r2SCAN on HSE06 geometries gives C on O's site next to Lu on Hf's site in monoclinic HfO2 (P21/c) (charge +2, spin 1/2, on the O site with 3 Hf at a mean 2.08 Å, about C1 symmetry, nucleus: Hf with 6 O at 2.06 to 2.22 Å and 1 C at 2.30 Å, 2.3 Å from the atom with the most spin) (remark: the isotropic part lacks core polarization) a Hf-177 isotropic HFCC of 36.4 MHz and an axial part (A∥ − A_iso)/2 of the ¹⁷⁷Hf hyperfine tensor of 11.2 MHz.